{"formula": "TiSnO4", "sg": "I-4m2", "xc": "HSE06", "highest zone-centre vibration of the computed cell [cm⁻¹]": 830.1, "energy of mixing from TiO2 and SnO2 in the I41/amd structure [meV/atom]": 41.20}
{"formula": "MgLaAl2", "sg": "P4/mmm", "xc": "SCAN", "volume [Å³/atom]": 23.5}
{"formula": "wurtzite InSb", "sg": "P63mc", "case": "-1.5% biaxial strain in the (0001) plane", "xc": "HSE06", "theoretical smallest direct gap [eV]": 0.398, "energy relative to the unstrained cell [meV/atom]": 5.058, "mean in-plane stress, positive in tension [GPa]": -1.575, "experimental value": "unstrained InSb (zincblende, F-43m): band gap = 0.17 eV (300 K)"}
{"formula": "BaCaAu2Zn2", "sg": "P-3m1", "xc": "optB88-vdW", "remark": "without LO-TO splitting", "highest zone-center phonon frequency [cm-1]": 195}
{"formula": "CdGaAlSSe3", "sg": "P1", "case": "-2% biaxial strain in the (001) plane", "xc": "PBEsol", "energy relative to the unstrained cell [meV/atom]": 2.693, "mean in-plane stress, positive in tension [GPa]": -0.907}
{"formula": "ordered Na2LiP0.5Sb0.5", "sg": "Amm2", "xc": "PBEsol", "bulk modulus [GPa]": 23}
{"formula": "LuAlO3", "sg": "R-3c", "case": "on the lattice of LaAlO3", "xc": "r2SCANh", "theoretical smallest direct gap [eV]": 6.097}
{"formula": "InAlPSb", "sg": "P2221", "xc": "LDA", "remark": "without LO-TO splitting", "highest zone-center phonon frequency [cm-1]": 377}
{"formula": "ZrNi6P4", "sg": "P-6m2", "xc": "PBEsol", "volume [Å³/atom]": 11.7}
{"formula": "VCu", "sg": "Pm-3m", "xc": "BLYP", "remark": "without LO-TO splitting", "highest zone-center phonon frequency [cm-1]": 166}
{"formula": "AgTlGeSe4", "sg": "I-4", "xc": "r2SCAN", "formation energy [eV/atom]": -0.29}
{"formula": "Zr3RuAl3Sn2", "sg": "P-62m", "xc": "PBEsol+DMFT", "largest lasting moment of a d shell in the paramagnet [μB]": 0.079, "largest instantaneous moment of a d shell [μB]": 1.443, "mass enhancement of the quasiparticles": 1.016}
{"formula": "YHfSb", "sg": "I4/mmm", "xc": "HSE12s", "volume [Å³/atom]": 25.0}
{"formula": "OsSi4P4", "sg": "P1", "case": "-3% uniaxial strain along [010]", "xc": "TASK", "theoretical smallest direct gap [eV]": 2.301}
{"formula": "SrNiSn2Si", "sg": "I4mm", "xc": "HSE06", "lowest optical phonon at the zone centre (negative if imaginary) [cm⁻¹]": 99.86}
{"formula": "BeZn2Te3", "sg": "P3m1", "case": "at 1.5 GPa", "xc": "HSEsol", "theoretical band gap [eV]": 2.57}